DFT results

At the HSE06 hybrid DFT level, Pd2InSn [P4/mmm] (remark: doubtful) shows an average electron speed at the Fermi level of 9.964 10⁵ m/s.

According to SevenNet-0 (machine-learned potential), CrZrAs2 [P-3m1] has an enthalpy of formation of -0.66 eV per atom.

According to r2SCAN meta-GGA, TiNi6Cd [P4/mmm] has a total magnetic moment per atom of 0.17 μB/atom.

According to GGA-PBEsol, ordered SrGaAlTe0.5S3.5 [Cm] (+2.4% uniaxial strain along [100]) (remark: without LO-TO splitting) has a highest Γ-point phonon frequency of 456 cm-1.

At the HSE06 hybrid DFT level, Pt5Ag4 [I4/mmm] shows an enthalpy of formation of 0.00 eV per atom.

At the PET-OMat-S (machine-learned potential) level, NaCaClBr2 [Cmcm] shows an atomic volume of 28.9 Å3/atom.

According to MACE-MPA-0 (machine-learned potential), spinel MgSc2Se4 [Fd-3m] has an enthalpy of formation of -1.59 eV per atom.

At the HSE03 level, La2Ir2Ni [Immm] shows an electronic DOS in a window of about ±0.2 eV centered on the Fermi energy of 0.412 states/eV per atom.